First-principles data

Within r2SCAN-D4//ωB97X-D3(BJ), gaseous BH(NMe2) (name: (dimethylamido)hydridoboron) (remark: not checked against measurements) is found to have a vertical ionization potential of 7.72 eV and an adiabatic ionisation energy of 6.56 eV.
Within r2SCAN-D4//ωB97X-D3(BJ), gaseous Ga(GeH3)Cl2 (name: dichloro(germyl)gallium) (remark: not checked against measurements) is found to have a vertical ionization potential of 10.08 eV, an adiabatic ionisation energy of 9.45 eV, an electron affinity at the fixed neutral geometry of 0.50 eV, an adiabatic electron affinity (EA_a) of 1.64 eV and a vertical detachment energy (VDE) of the anion of 2.65 eV.
Within PBE0-D3(BJ)//ωB97X-D3(BJ), gaseous CoCl(CO) (name: carbonylchlorocobalt) (remark: not checked against measurements) is found to have a vertical ionization potential of 9.22 eV, an adiabatic ionisation energy of 8.86 eV, an adiabatic electron affinity (EA_a) of 1.65 eV and a vertical detachment energy (VDE) of the anion of 1.85 eV.
Within r2SCAN-D4//ωB97X-D3(BJ), gaseous Co(C2H4) (name: (ethylene)cobalt) (remark: not checked against measurements; the double hybrid and the other functionals disagree; a ground state's spin is unsure) is found to have a vertical ionization potential of 6.32 eV.
gaseous CF2Br (name: bromodifluoromethyl radical) was studied in r2SCAN-D4//ωB97X-D3(BJ) (remark: not checked against measurements), where its vertical ionization potential equals 9.72 eV, its electron affinity at the fixed neutral geometry equals 0.55 eV, its adiabatic electron affinity (EA_a) equals 2.12 eV and its vertical detachment energy (VDE) of the anion equals 3.53 eV.
gaseous CH2NH2 (name: aminomethyl radical) was studied in r2SCAN-D4//ωB97X-D3(BJ) (remark: not checked against measurements), where its vertical ionization potential equals 7.19 eV.
Within PBE0-D3(BJ)//ωB97X-D3(BJ), gaseous GeCl4(NH3) (name: amminetetrachlorogermanium) (remark: not checked against measurements) is found to have a vertical ionization potential of 10.48 eV, an electron affinity at the fixed neutral geometry of 0.74 eV, an adiabatic electron affinity (AEA) with the anion as a loose complex of fragments of 2.06 eV and a VDE of the anionic complex of weakly interacting fragments of 3.68 eV.
gaseous CHClI (name: chloroiodomethyl radical) was studied in CCSD(T)//ωB97X-D3(BJ) (remark: not checked against measurements), where its vertical ionization potential equals 8.07 eV, its electron affinity at the fixed neutral geometry equals 0.65 eV, its adiabatic electron affinity (EA_a) equals 1.69 eV and its vertical detachment energy (VDE) of the anion equals 2.62 eV.
Within r2SCAN-D4//ωB97X-D3(BJ), gaseous Ir(NH2) (name: amidoiridium) (remark: not checked against measurements; not a one-electron transition, so may not be a spectrum's first strong band) is found to have a vertical ionization potential of 8.05 eV.
Within r2SCAN-D4//ωB97X-D3(BJ), gaseous CuCl(C2H4) (name: chloro(ethylene)copper) (remark: not checked against measurements) is found to have a vertical ionization potential of 9.33 eV, an electron affinity at the fixed neutral geometry of 0.16 eV, an adiabatic electron affinity (EA_a) of 0.57 eV and a vertical detachment energy (VDE) of the anion of 1.39 eV.
gaseous TiF2Cl (name: chlorodifluorotitanium) was studied in PBE0-D3(BJ)//ωB97X-D3(BJ), where its vertical ionization potential equals 9.59 eV.
gaseous GeMe4 (name: tetramethylgermane) was studied in ωB97M-V//ωB97X-D3(BJ) (remark: not checked against measurements), where its vertical ionization potential equals 10.07 eV and its adiabatic ionisation energy equals 8.99 eV.
gaseous Ta(OEt) (name: ethoxotantalum) was studied in ωB97M-V//ωB97X-D3(BJ) (remark: not checked against measurements), where its vertical ionization potential equals 6.65 eV, its electron affinity at the fixed neutral geometry equals 0.16 eV, its adiabatic electron affinity (EA_a) equals 0.29 eV and its vertical detachment energy (VDE) of the anion equals 0.38 eV.
Within B2GP-PLYP-D3(BJ)//ωB97X-D3(BJ), gaseous CH2OH (name: hydroxymethyl radical) (remark: not checked against measurements) is found to have a vertical ionization potential of 8.04 eV.
Within B2GP-PLYP-D3(BJ)//ωB97X-D3(BJ), gaseous NbBr5 (name: niobium pentabromide) (remark: not checked against measurements) is found to have a vertical ionization potential of 9.94 eV, an adiabatic ionization energy (rearranged cation) of 9.13 eV, an electron affinity at the fixed neutral geometry of 2.84 eV, an adiabatic electron affinity (EA_a) of 3.13 eV and a vertical detachment energy (VDE) of the anion of 3.18 eV.
Within r2SCAN-D4//ωB97X-D3(BJ), gaseous C4F10 (name: decafluorobutane) (remark: this method's mean absolute error is over its lab check's limit) is found to have a vertical ionization potential of 11.99 eV.